When a Ni(Co) center in orthorhombic CoTe2 [Pnnm] (12.5% Ni) is calculated with DFT-PBE, the lattice parameter a is 5.349 Å, the b lattice parameter is 6.312 Å, the unit-cell edge length c is 3.927 Å, the mean dopant-site bond length (CN = 6) is 2.626 Å and the relative variation of the volume per atom is 0.507 %.

When YTeF [R-3m] is calculated with DFT-PBEsol, the V/N is 23.6 Å^3/atom.